Simulation summary

Compound	Symmetry	System	Functional	Result	lab value
Zn2SeS	Pca21	-	r²SCAN+rVV10	bulk elastic modulus 74 GPa	-
barium trititanate	No. 166	-	r²SCAN+U	net magnetic moment μ 0.00 μ_B/atom	-
Cu$_{2}$SiO$_{5}$	No. 2	-	r2SCAN meta-GGA	mass density 3.79 g/cm³; energy above the convex hull of competing phases 87 meV/atom; E$_{coh}$ 4.77 eV atom⁻¹; electronic DOS g(E$_{F}$) 0.08 per eV per atom	-
RbAuIn2	Cmcm	-	r²SCAN+rVV10	mass density 7.17 g/cm³; energy above the convex hull of competing phases 9 meV/atom; E$_{coh}$ 2.78 eV atom⁻¹; electronic DOS g(E$_{F}$) 0.48 per eV per atom	-
MnAl2VTeSe4	Pm	-	r2SCAN meta-GGA	bulk elastic modulus 27 GPa	-
CoFe3In3HfO12	P63mc	-	r²SCAN+U	modulus of rigidity (G) 69 GPa; modulus of elasticity 185 GPa	-
YNbO$_{3}$	No. 4	-	r2SCAN meta-GGA	E$_{form}$ -3.32 eV atom⁻¹	-
FeGeS$_{2}$	No. 11	-	r²SCAN+rVV10	E$_{form}$ -0.33 eV atom⁻¹	-
MnCoAl2	I4/mmm	double counting: fixed, bands: r2scan, kelvin: 600	r²SCAN+DMFT at 600 K with a fixed double counting, paramagnetic	calculated paramagnetic-phase band gap from dynamical mean-field theory 0.0 eV; largest long-lived local moment along one axis in paramagnetic DMFT 1.71 μB; maximum root-mean-square z component of the instantaneous local moment in DMFT 2.32 μB	-
Fe$_{3}$Ga$_{2}$Ge(10$\bar{1}$0) surface	No. 191	-	r2SCAN meta-GGA	surface energy γ 1.56 J/m^2	-
CoFe2In3AlO10	R3m	transition: Néel	HSE06 fit to orders	HSE06 Weiss constant from a fit to ordered spin states -929 K	-
Rb$_{3}$K$_{11}$(Se$_{3}$)(PO$_{4}$)$_{4}$	No. 1	temperature: 300, doping: 20	r2SCAN meta-GGA	conductivity effective mass at an electron concentration of 10²⁰ cm⁻³ and 300 K 0.90 m_e; N$_{v}$*K* for electrons (n = 10²⁰ cm⁻³, T = 300 K) 3.8; n-type PF_max (300 K, τ = 10 fs) 13.6 μW/(cm K²); maximum n-type power factor along the best axis at room temperature (τ = 10 fs) 40.9 μW/(cm K²); ratio of the maximum n-type power factor along the best axis to the worst-axis power factor at the same carrier concentration and 300 K 1000; transport effective mass of holes for p = 10²⁰ cm⁻³ at room temperature 4.73 m_e	-
cotunnite-type ZrO2	Pnma	-	r²SCAN, harmonic	lowest zone-centre optical mode frequency calculated with r2SCAN (negative if imaginary) 112 cm⁻¹; largest vibrational wavenumber at the Brillouin-zone centre (r2SCAN, LO shift omitted) 691 cm⁻¹; lowest cell-doubling phonon frequency (r2SCAN, negative if imaginary) 74 cm⁻¹; largest-magnitude imaginary frequency in the r2SCAN phonon spectrum (shown as negative, 0 if none) 0 cm⁻¹; r²SCAN maximum phonon frequency ω$_{max}$ 714 cm⁻¹; avg. phonon freq. (DFT, r2SCAN) 384 cm⁻¹	ZrO2 (monoclinic, P21/c): highest zone-centre phonon = 757 cm⁻¹ (highest Raman-active mode, Raman spectroscopy)
LiSm$_{2}$YTe$_{5}$	No. 12	-	r2SCAN meta-GGA	volume 33.5 Å^3/atom	-
Mn$_{2}$VS$_{4}$	No. 2	-	r²SCAN+rVV10	calculated smallest valence-to-conduction band separation at the same k-point 0.31 eV	-
CaMg$_{3}$Te$_{4}$	No. 166	-	r²SCAN+rVV10	mass density 4.72 g/cm³; energy above the convex hull of competing phases 39 meV/atom; E$_{coh}$ 3.42 eV atom⁻¹	-
ε-Fe$_{5}$Al$_{8}$	-	-	r2SCAN meta-GGA	E$_{form}$ -0.21 eV atom⁻¹	-
InGe$_{2}$	No. 166	-	r2SCAN meta-GGA	E$_{form}$ 0.01 eV atom⁻¹	-
alpha-quartz germania	No. 152	-	AFQMC on cohesion (against r²SCAN)	change in cohesive energy on going from DFT to auxiliary-field QMC 0.04 eV atom⁻¹	-
ScBePS	No. 156	-	r²SCAN+rVV10	net magnetic moment μ 0.00 μ_B/atom	-
LuFe$_{12}$B$_{6}$	No. 166	-	r2SCAN meta-GGA	volume 10.3 Å^3/atom	-
NaCaNb3Te3O18	P-3m1	-	r2SCAN meta-GGA	bulk elastic modulus 104 GPa	-
ScZrAsTe$_{3}$	No. 47	-	r2SCAN meta-GGA	bulk elastic modulus 61 GPa	-
Ce2MnN3	Immm	double counting: fixed, bands: pbesol, kelvin: 600	PBEsol+DMFT at 600 K with a fixed double counting and no 4f levels on trivalent Ce	magnetic-ion contribution to the states at the poorer edge of the DMFT gap (0 if there is no gap or a wide band sets it) 0.00 %	-
Fe$_{2}$CoPt	No. 123	-	r2SCAN meta-GGA	mass density 11.95 g/cm³; energy above the convex hull of competing phases 29 meV/atom; E$_{coh}$ 5.19 eV atom⁻¹; electronic DOS g(E$_{F}$) 0.45 per eV per atom	-
CsSrSb	No. 129	-	an optimally tuned hybrid (PBE-based, with a spin-orbit correction)	calculated direct–fundamental bandgap difference (optimally tuned hybrid functional) 0.03 eV	-
LaFe4Si2	Cmmm	-	r2SCAN meta-GGA	mass density 6.31 g/cm³; energy above the convex hull of competing phases 86 meV/atom; E$_{coh}$ 4.87 eV atom⁻¹; electronic DOS g(E$_{F}$) 0.53 per eV per atom	-
Bi$_{2}$IrTe$_{5}$	No. 139	-	r²SCAN+rVV10	net magnetic moment μ 0.00 μ_B/atom	-
MnRhZnSn	I-4m2	-	r2SCAN meta-GGA	net magnetic moment μ 1.03 μ_B/atom	-
PdGa$_{2}$Se$_{4}$	No. 58	-	r²SCAN+rVV10	calculated band gap 1.42 eV	-
Pd$_{5}$Hg$_{3}$Cd$_{5}$S$_{3}$	No. 47	-	r²SCAN+rVV10	mass density 9.98 g/cm³; E$_{coh}$ 2.87 eV atom⁻¹; electronic DOS g(E$_{F}$) 0.276 per eV per atom	-
Ag2HfSiO5	P212121	-	r2SCAN meta-GGA	E$_{form}$ -2.25 eV atom⁻¹	-